Q: What does r2SCAN ΔSCF give for the metal atom (of those within 4 Å) whose 1s level changes most at an O vacancy (charge +2) in amorphous Ga-Zn-O with Ga:Zn = 5:1 (remark: not checked against measurements; a learned potential made the glass; without the cell's charged background, about 0.2 eV higher per unit of positive charge; some sites include a lasting rearrangement of the glass)?
A: The Ga 2p binding energy minus its mean value in the defect-free film (averaged over 28 Ga sites) is 0.49 eV, the Ga 2p binding energy minus its mean value in the defect-free film (minimum over 28 Ga sites) is -0.20 eV, the Ga 2p chemical shift with respect to the average Ga 2p binding energy in the defect-free film, highest of 28 sites where that atom is gallium is 1.16 eV, the average Ga 2p binding energy shift of the 22 Ga atoms coordinated by 4 O, with respect to the Ga average in the defect-free film is 0.55 eV and the average Ga 2p binding energy shift of the 5 Ga atoms coordinated by 5 O, with respect to the Ga average in the defect-free film is 0.08 eV.

Q: What does unimolecular rate theory on r2SCAN-D4//PBE0-D3(BJ) give for gaseous Al(CH3)Cl2 (10 Pa in 100 Pa of N2) (remark: the same calculation in ωB97M-V missed its lab check on main-group rates)?
A: The log10 of the upper limit to the total single-step unimolecular decomposition rate in s⁻¹ at 100 °C is -27.7.

Task: estimate the r²SCAN result for an extra Co atom in organosilicate glass (SiCOH) with one methyl group to three Si (charge +1, mean over cells) (remark: the glass is a bond-switching model).
Answer: Bader charge of Co at the migration saddle point 0.79 e, N↑ − N↓ at the saddle point of migration 2 Bohr magnetons, NN distance of Co (migration transition state, TS) 1.97 Å and strain energy of the glass at the transition state of migration 0.58 eV

Q: What does r2SCAN on HSE06 geometries give for osmium on the aluminum site (Os_Al) in α-alumina (space group R-3c, #167) (charge +1, spin 1, about C1 symmetry, nucleus: O with 3 Al at 1.90 to 2.07 Å and 1 Os at 1.98 Å, 1.98 Å from the atom with the most spin) (remark: not fully relaxed; the sign means little, as η is near 1)?
A: The CQ(¹⁷O) is 2.90 MHz.

Task: estimate the r²SCAN result for Mo Σ7 (321)[-111] symmetric tilt GB (bcc) containing Ni (solute concentration at the boundary of 1 atom/0.93 nm²) (remark: only its sign was checked against measurements).
Answer: Rice-Wang strengthening energy per solute atom (positive = strengthening, negative = embrittling), solute in its most stable site on either fracture surface 0.09 eV and change in work of separation per area, solute in the most favourable surface site on either side of the fracture 0.02 J/m²

Task: estimate the HSE06 on r2SCAN geometries result for an O atom (bonded to 4 In; 3.12 Å from the defect) at an O vacancy holding one H (charge +1; as H on metal; the missing O was bonded to 2 In and 1 Ga; nearest metals In at 1.9 Å, Ga at 2.0 Å, In at 2.5 Å, In at 3.4 Å and In at 3.4 Å) in amorphous In-Ga-O with In:Ga = 2:1 (remark: such values missed their lab check; a learned potential made the glass; the sign means little, as η is near 1).
Answer: oxygen-17 quadrupolar coupling C_Q -1.87 MHz

Q: What does rev-vdW-DF2 give for atomic C coadsorbed with 5.8 preadsorbed O atoms per nm² on Ir(111) (1.03 nm² of surface per periodic cell) (remark: this method missed its lab check on clean surfaces)?
A: The formation energy w.r.t. CH4(g) + H2(g) is 1.90 eV and the ΔΔE_ads vs. clean surface (positive = weaker binding) is 0.51 eV.

Q: What does rev-vdW-DF2 give for HCOOH on the bare titanium (0001) surface (0.84 intact molecules per nm²) (remark: the program warned about an electronic state; at best metastable, as a reacted form is lower in r2SCAN+rVV10)?
A: The shortest O(adsorbate)-Ti(surface) bond length is 2.06 Å.

Q: What does rev-vdW-DF2 give for RuAl(110) slab with Al/Ru termination carrying adsorbed Al(CH3CH(CH2)CH3)F2 (remark: this method missed its lab check on binding energies)?
A: The G_ads (harmonic), 10 Pa, 200 °C is -0.58 eV, the G_ads (harmonic), 10 Pa, 300 °C is -0.30 eV and the G_ads (harmonic), 10 Pa, 400 °C is -0.03 eV.

Q: What does HSE06 on r2SCAN geometries give for an O atom (bonded to 1 In and 2 Ga; 3.38 Å from the defect) at an O vacancy holding one H (charge -1; as H on metal; the missing O was bonded to 2 In and 2 Ga; nearest metals In at 1.6 Å, In at 2.1 Å, Ga at 2.2 Å, Ga at 2.3 Å and Zn at 3.4 Å) in amorphous In-Ga-Zn-O (In:Ga:Zn = 2:3:1) (remark: such values missed their lab check; a learned potential made the glass; metals trap two of the electrons, and in HSE06 such forms are almost never as stable as charge +1; the sign means little, as η is near 1)?
A: The oxygen-17 quadrupolar coupling C_Q is -5.08 MHz.

Task: estimate the r2SCAN on r2SCAN+rVV10 geometries result for an O atom (in C9H17N2O3Zr; bonded to H and O; accepting an H bond from O, donating an H bond to O) of the adsorbed product of the step O-Zr(C5H5)(NMe2)2* + O3 → O-Zr(C5H5)(NMe2)(NMeCH2-OOOH)* (earlier: ZrCp(NMe2)3 binds at O-H and loses NMe2 as HNMe2) on hydroxylated monoclinic ZrO2(-111), with 4.5 bridging OH per nm² (coverage 0.75 per nm²) (remark: the product may have lower forms).
Answer: Bader effective charge of oxygen in the ground state -0.65 e

Task: estimate the RPBE on rescaled r2SCAN geometries result for Br trapped at a vacancy in tantalum (Ta) (space group Im-3m, #229) (vacancies in thermal equilibrium, HBr and H2 partial pressures of 1 bar each, neglecting compound formation) (remark: not checked against measurements).
Answer: common logarithm of the equilibrium Br-to-host atom ratio in solid solution at 100 °C -42.4, common logarithm of the equilibrium Br-to-host atom ratio in solid solution at 400 °C -25.0 and common logarithm of the equilibrium Br-to-host atom ratio in solid solution at 800 °C -16.8

Task: estimate the HSE06 result for Mo on In's site in bixbyite In2O3 (space group Ia-3) (charge +1, spin 1, on the In site with 6 O at a mean 2.19 Å, about C2 symmetry, nucleus: In with 6 O at 2.17 to 2.26 Å, 3.82 Å from the atom with the most spin, mean of 2 alike) (remark: the isotropic part lacks core polarization).
Answer: ¹¹⁵In isotropic hyperfine constant 16.1 MHz and anisotropic ¹¹⁵In hyperfine interaction constant b (A∥ = a + 2b) 0.71 MHz

Q: What does r²SCAN give for a silver–nitrogen defect pair (Ag_Zn–N_O) in zinc oxide (ZnO) (ground-state configuration in each charge state) (remark: not checked against measurements)?
A: The ΔV_rel (q = -1, EF = EV) is 6.9 Å^3, the V_rel (q = -1, EF = CBM) is 5.2 Å^3, the change in formation energy per unit tensile biaxial strain in the (001) plane for charge state -1 with the Fermi level at the valence band maximum is -96 meV/% and the dE^f/dε under [100] uniaxial tension, charge state -1, EF = EV is -25 meV/%.

Q: What does PBEsol on HSE06 geometries give for N on O's site next to Y on Hf's site in monoclinic HfO2 (space group P21/c) (charge -1, spin 1/2, on the O site with 4 Hf at a mean 2.20 Å, about C1 symmetry, nucleus: O with 2 Hf at 2.00 to 2.08 Å and 1 Y at 2.16 Å, 2.67 Å from the atom with the most spin) (remark: this charge is never the stable one)?
A: The a_iso(¹⁷O) is -5.92 MHz, the A_dip(¹⁷O) (A∥ = A_iso + 2A_dip) is -5.79 MHz, the CQ(¹⁷O) is -1.06 MHz and the ∫(ρ↑ − ρ↓) dV over the atom's Voronoi cell is 0.035 electrons.

Task: estimate the rev-vdW-DF2 result for the band of the symmetric N-H stretch of NH2 bonded to Ge (one mode per cell) at the reacting site after the step NH3(g) → NH2* + H* (at neighbouring atoms of two dimers in one row (bare Ge and bare Ge)) on clean Si(001)-2×1 (2.4 nm² cell) (remark: the product may have lower forms).
Answer: wave number (harmonic) 3344 cm⁻¹